We ran DFT (PBEsol) on CuPt-ordered GaAs₀.₅Sb₀.₅(11-20) surface [No. 160] (8.3 Å thin film) and found that its IP is 4.7 eV.

When MgS₂(11-20) surface [No. 166] (5.9 Å thin film) is calculated with hybrid DFT (HSE06), the IP is 5.5 eV.

When ordered AlP₀.₅As₀.₅(11-20) surface [No. 160] (7.9 Å thin film) is calculated with RPBE, the IP is 5.5 eV.

When ordered Cd₀.₅Mg₀.₅S₀.₅Se₀.₅(11-20) surface [No. 160] (4.2 Å thin film) is calculated with DFT (PBE), the IP is 6.2 eV.